When BiAt3 (R-3) is calculated with HSE06+D3(BJ), the E_f is -0.67 eV atom⁻¹. When cubic yttrium hexaboride (Pm-3m, No. 221) is calculated with PBEsol+SOC, the mean density of states in a window of roughly ±0.2 eV centred on E_F is 0.122 states/eV per atom. When Ni3Se4 (Fd-3m) is calculated with DFT (PBEsol), the bulk elastic modulus is 113 GPa. We ran hybrid DFT (HSE06) on Mg3La3RuPd2 (P-62m) and found that its theoretical energy band gap is 0.00 eV.